Computed values

hexagonal boron nitride, pair made of a vacant boron site and an oxygen substitutional on nitrogen, at the measured lattice, charge -2, atom: O with 2 B at 1.37 Å, part of the defect by r2SCAN -> ground-state Bader charge of O -1.59 e
Al(CH3)2F adsorbed on Mo(111) by r2SCAN+rVV10//rev-vdW-DF2 (remark: the same calculation in rev-vdW-DF2 missed its lab check) -> surface binding energy of the adsorbate, E_b (negative if bound) -3.58 eV, reaction energy to form it from solid aluminum and gaseous CH4, HF and H2 -3.57 eV
gaseous Pt(CO)⁻, doublet, anion of: carbonylplatinum by ωB97X-D3(BJ) -> d(Pt–C) 1.796 Å
the gas-phase dissociation Ni(CO)2(PF3)⁺ → Ni(CO)(PF3) + CO⁺ by ωB97M-V//ωB97X-D3(BJ) (remark: not checked against measurements; the double hybrid and the other functionals disagree) -> dissociation energy (T = 0 K) 7.99 eV
indium gallium zinc oxide (#160), potassium substitutional on zinc, Δμ_i = 0 for all elements, relative to the elemental phases by r2SCAN with HSE06 band edges (remark: not checked against measurements) -> formation energy with the Fermi level at midgap 3.00 eV, favored charge state for the Fermi level at the gap center -1 e
amorphous In-Ga oxide (In:Ga = 1:1), O atom (of a hydroxyl; neighbours In at 2.13 Å (which has 6 O), In at 2.13 Å (5 O); H at 0.982 Å; 0.98 Å from the defect) at interstitial H (charge +1; as a hydroxyl; nearest metals Ga at 2.4 Å, In at 2.7 Å, In at 2.8 Å, Ga at 3.1 Å and Ga at 3.3 Å) by LAK with a full core hole on r2SCAN geometries (remark: such values missed their lab check; a learned potential made the glass) -> chemical shift of the O K absorption edge onset vs. the same atom with the defect absent 1.94 eV, centre-of-gravity shift of the O K-edge absorption spectrum with respect to the same atom in the defect-free cell 0.79 eV
the gas-phase reaction Al(MeCp)(CH3)2 → Al(CH3)2 + MeCp by optB88-vdW//PBE0-D3(BJ) (remark: not checked against measurements) -> enthalpy of reaction at 298 K 297.6 kJ mol⁻¹
antipolar Pbca polymorph of Hf0.5Zr0.5O2 co-substituted with aluminum (3.12% of metal sites) and gallium (3.12% of metal sites) and compensated by oxygen vacancies (1.56% of oxygen sites), zero external stress, random alloy modelled by one Hf15Zr15AlGaO63 SQS by HSE06 on r2SCAN+rVV10 geometries (remark: not checked against measurements) -> shift of the highest occupied level from its position in the polar Pca2_1 phase, using anion alignment 0.02 eV, anion-aligned conduction band edge, with the polar Pca21 phase's conduction band edge as zero 0.17 eV
AlMe3 adsorbed on a free monolayer of WS2, non-dissociative adsorption, θ = 0.72 nm⁻² by rev-vdW-DF2//r2SCAN+rVV10 (remark: not checked against measurements; counts from the monomer, though the vapour can be largely dimers) -> adsorption energy, negative when adsorption is favourable -0.50 eV
amorphous oxide of Ga and Zn in the atomic ratio 1:5, Zn atom (bonded to 3 O and 1 H; to 3 O without the defect; 1.78 Å from the defect) at interstitial H (charge -1; as H on metal; nearest metals Zn at 1.6 Å, Zn at 1.8 Å, Zn at 1.9 Å, Zn at 3.3 Å and Zn at 3.4 Å) by r2SCAN (remark: such values missed their lab check; a learned potential made the glass; usually not the lowest form at this charge) -> ⁶⁷Zn NMR quadrupolar coupling parameter C_Q -25.9 MHz, asymmetry parameter η of the electric field gradient tensor 0.65
dissociation of surface-bound cyclo[CCCHCHCHCH] into cyclo[CCCCHCHCH]* and H* on RuAl(100) terminated by Al by optB88-vdW//rev-vdW-DF2 (remark: the same calculation in rev-vdW-DF2 missed its lab check) -> reaction barrier measured from the adsorbed reactant 1.81 eV
ruthenium metal (#194), Al_Ru–Al_Ru defect pair, supercell of 96 sites, pair distance 2.79 Å, ideal sites 2.71 Å apart, 4 shared host neighbours by r2SCAN -> relaxation volume difference ΔΩ_rel (pair minus sum of isolated defects) 0.1 Å3, maximum displacement d_max of the host atoms 0.04 Å, QTAIM atomic charge q(Al) 1.95 e, minimum Al-Ru distance 2.65 Å, off-center displacement of Al 0.04 Å
conversion of SiF(OSiH3)3 and H2O to HF and Si(OH)(OSiH3)3 in an aqueous medium, undissociated species, c = 1 mol/L, pure H2O as implicit solvent only by PBE0-D3(BJ)/SMD//B3LYP-D4 (remark: checked against only a few measurements; the continuum hydrates HF too weakly) -> Gibbs free energy of reaction at 25 °C 30.5 kJ mol⁻¹
gaseous TeHBr, name: bromohydridotellurium by CCSD(T)//ωB97X-D3(BJ) (remark: not checked against measurements) -> vertical IP 8.77 eV, adiabatic ionization energy 8.76 eV, vertical electron affinity 0.76 eV, adiabatic electron affinity EA_ad 1.79 eV, vertical electron detachment energy of the anion 2.54 eV
the gas-phase reaction CH3C(O)OH + SiH(NH2)3 → H2 + Si(NH2)3(OC(O)(CH3)), second reactant: a molecular model of a hydride on nitride; surface modeled: silicon nitride by ωB97M-V//ωB97X-D3(BJ) (remark: not checked against measurements) -> enthalpy of activation at 298 K (singlet pathway, from separated reactants) 68.6 kJ mol⁻¹
tetragonal zirconium dioxide, sodium substitutional on zirconium by HSE06 (remark: this charge state isn't settled) -> nearest-neighbor Na-O distance (charge state -3) 2.27 Å, sodium displacement from the lattice site in the -3 charge state 0.01 Å
GaRu (#221), antiphase domain boundary on (112), R = 1/2[11-1], after in-plane sliding away from the ideal structure by r2SCAN (remark: rough) -> dilatation normal to the fault plane 0.08 Å
W(110) with 8.0×10¹⁴ F/cm² on its terrace, etch step *WF3 + *F → WF4(g) (the W is an adatom, and takes F from the terrace), 1.13 nm² supercell by r2SCAN+rVV10 (remark: a structure isn't fully relaxed) -> ZPVE correction to the reaction energy to the isolated products -0.02 eV
(101) face of α-cristobalite (SiO2) bearing 4.9 silicon–hydrogen bonds per square nanometer, tricarbonyl(trimethylenemethane)ruthenium adsorbed, surface cell area 1.63 nm² by ωB97M-V//r2SCAN+rVV10 (remark: not checked against measurements) -> molecular adsorption energy, E(surface + molecule) − E(surface) − E(molecule) -0.47 eV
wurtzite AlN (P63mc), Ge on N's site, net spin 3 μB at charge +2 and 2 μB at charge +1 by DD-r2SCAN (remark: such barriers missed their lab check, and real ones can be far lower) -> classical hole-capture energy barrier from the crossing of the configuration-coordinate curves, initial charge +1 0.86 eV, activation barrier for capture of a hole at charge +1, Marcus model 0.68 eV
180° polarization domain wall on the (010) plane of orthorhombic HfO2 (space group No. 29, Pca2_1), with the tetragonal pattern kept and the polar layers shifted by half a cell by HSE06 on r2SCAN+rVV10 geometries (remark: not checked against measurements) -> wall energy 348.4 mJ/m², wall-migration barrier for the entire wall advancing one step, each O staying in its own cation tetrahedron 29.8 mJ/m²
an isolated pair of neutral Br and La atoms, lowest electronic state found, the interaction energy over the bare nuclei's repulsion by scalar-relativistic r2SCAN (remark: not checked against measurements) -> screening function at r = 0.3 Å 0.119, screening function at r = 0.35 Å 0.0943, screening function at r = 0.4 Å 0.0737, screening function at r = 0.45 Å 0.0587, screening function at r = 0.5 Å 0.0479, screening function at r = 0.6 Å 0.0332
gaseous WOF4(NHMe2), name: (dimethylamine)tetrafluorooxotungsten by B2GP-PLYP-D3(BJ)//ωB97X-D3(BJ) (remark: not checked against measurements) -> vertical IP 10.97 eV, IE_ad (cation made up of loosely associated fragments) 9.12 eV, vertical electron affinity 1.02 eV, adiabatic electron affinity EA_ad 1.63 eV, vertical electron detachment energy of the anion 2.22 eV
Ca2CdPd2 (#71), relaxed using the r2SCAN functional, a the shortest axis and c the longest by r2SCAN+SOC -> Sharvin conductance per unit area through the (111) plane 0.576 ×10¹⁵ S/m²